{"formula": "Sc3C4", "sg": "P4/mnc, #128", "case": "(100)-oriented surface", "xc": "DFT-r2SCAN", "surface formation energy [J/m^2]": 1.50}
{"formula": "Hf3B2C2", "sg": "R-3m, #166", "case": "(10-14)-oriented surface", "xc": "DFT-r2SCAN", "surface formation energy [J/m^2]": 2.67}
{"formula": "Ti2V5C4N3", "sg": "R-3m, #166", "case": "(01-18)-oriented surface", "xc": "DFT-r2SCAN", "surface formation energy [J/m^2]": 2.26}
{"formula": "PaB12", "sg": "P6_3/mmc, #194", "case": "(11-24)-oriented surface", "xc": "DFT-r2SCAN", "surface formation energy [J/m^2]": 2.49}
{"formula": "Sr3LaTiNb3O12", "sg": "R-3m, #166", "case": "(32-51)-oriented surface", "xc": "DFT-r2SCAN", "surface formation energy [J/m^2]": 1.45}
{"formula": "Be7B3", "sg": "Im-3m, #229", "case": "(321)-oriented surface", "xc": "DFT-r2SCAN", "remark": "perhaps lowered by a distortion", "surface formation energy [J/m^2]": 1.09}
{"formula": "LiBO2", "sg": "R-3m", "case": "(01-12) surface", "xc": "DFT-r2SCAN", "surface formation energy [J/m^2]": 0.14}
{"formula": "Hg7Ge5F18", "sg": "P321, #150", "case": "(10-11)-oriented surface", "xc": "r2SCAN+D4", "surface formation energy [J/m^2]": 0.19}
{"formula": "Cs2RbGaOS2", "sg": "P2_1/c, #14", "case": "(001)-oriented surface", "xc": "DFT-r2SCAN", "surface formation energy [J/m^2]": 0.25}
{"formula": "Pb3Bi2Te6", "sg": "Cmcm, #63", "case": "(025)-oriented surface", "xc": "r2SCAN+rVV10", "remark": "may be polar", "surface formation energy [J/m^2]": 0.38}
{"formula": "Ir2AlSb3Te2", "sg": "Pc, #7", "case": "(100)-oriented surface", "xc": "DFT-r2SCAN", "remark": "may be polar", "surface formation energy [J/m^2]": 0.80}
{"formula": "SrOsRhP2", "sg": "I-4m2, #119", "case": "(001)-oriented surface", "xc": "DFT-r2SCAN", "surface formation energy [J/m^2]": 0.80}
{"formula": "LiBaSb", "sg": "P6_3/mmc, #194", "case": "(11-24)-oriented surface", "xc": "r2SCAN+rVV10", "surface formation energy [J/m^2]": 0.70}
{"formula": "Ba2HfTe4", "sg": "Pbam, #55", "case": "(021)-oriented surface", "xc": "r2SCAN+rVV10", "remark": "perhaps lowered by a distortion", "surface formation energy [J/m^2]": 0.43}
{"formula": "TlLaSn3Se5", "sg": "R3m, #160", "case": "(0001)-oriented surface", "xc": "DFT-r2SCAN", "surface formation energy [J/m^2]": 0.20}
{"formula": "Mg8Pd9Sn8", "sg": "F-43m, #216", "case": "(100)-oriented surface", "xc": "DFT-r2SCAN", "surface formation energy [J/m^2]": 1.10}